Computed values

- Ni6Pd2Sn3Sb (Pmm2), +1% uniaxial strain along [001]: HSE06 density of states within about 0.4 eV of the Fermi level 0.436 states/eV per atom, energy relative to the unstrained cell 0.726 meV/atom, uniaxial stress, positive in tension 1.278 GPa
- ordered Zr₀.₅Ti₁.₅B (P1̄), -0.75% equibiaxial strain in (100): r²SCAN density of states within about 0.4 eV of the Fermi level 0.680 states/eV per atom, energy relative to the unstrained cell 1.659 meV/atom, mean in-plane stress, positive in tension -2.572 GPa
- ordered TiTaSe₃.₅Te₀.₅ (Pm), -1% equibiaxial strain in (001): LDA density of states within about 0.4 eV of the Fermi level 0.464 states/eV per atom
- PbPt₆Ta (Amm2): BEEF-vdW density of states within about 0.4 eV of the Fermi level 0.528 states/eV per atom
- Nb2Sn2S7Se (P3m1): rVV10 density of states within about 0.4 eV of the Fermi level 0.372 states/eV per atom, shear modulus (Hill average) 24.42 GPa, Young's modulus (Hill average) 61.14 GPa, elastic constant C11 129.0 GPa, elastic constant C12 33.20 GPa, elastic constant C13 15.24 GPa
- Hf4NbS8Te2 (P3m1), +2% uniaxial strain along [11-20]: SOGGA density of states within about 0.4 eV of the Fermi level 0.306 states/eV per atom
- Ti₄HfN (C2/c): r²SCAN density of states within about 0.4 eV of the Fermi level 0.825 states/eV per atom
- TaGe (Cmmm): mBEEF density of states within about 0.4 eV of the Fermi level 0.768 states/eV per atom
- Sn₃Cu₇Ni₂ (P3m1), P = 10 GPa: PBEsol density of states within about 0.4 eV of the Fermi level 0.299 states/eV per atom
- Fe2Ni9Sn (P4/mmm): LDA density of states within about 0.4 eV of the Fermi level 0.865 states/eV per atom, spin polarisation near the Fermi level -39.10 %, largest spin moment on one atom 2.835 μB
- Mo₂V₄MnTi (Pmmn), -1.6% equibiaxial strain in (001): r²SCAN density of states within about 0.4 eV of the Fermi level 1.026 states/eV per atom, energy relative to the unstrained cell 6.390 meV/atom, mean in-plane stress, positive in tension -4.345 GPa
- Al₁₁Ti₅ (P4mm), +1.2% [110] uniaxial strain: PBEsol density of states within about 0.4 eV of the Fermi level 0.484 states/eV per atom, energy relative to the unstrained cell 1.361 meV/atom, uniaxial stress, positive in tension 2.465 GPa
- GaCu₃CdMg (P6₃mc): HSE06 density of states within about 0.4 eV of the Fermi level 0.160 states/eV per atom
- TiTa2NbS8 (P2/m), +1.8% shear strain between [100] and [001]: r²SCAN+D3(BJ) density of states within about 0.4 eV of the Fermi level 0.471 states/eV per atom, energy relative to the unstrained cell 0.344 meV/atom, shear stress 0.303 GPa
- Sr2Ni2SnSi3 (Cm), +0.75% uniaxial strain along [100]: PBEsol density of states within about 0.4 eV of the Fermi level 0.453 states/eV per atom, energy relative to the unstrained cell 0.326 meV/atom, uniaxial stress, positive in tension 0.694 GPa
- MgLaYAl (F-43m): HSE06 density of states within about 0.4 eV of the Fermi level 0.525 states/eV per atom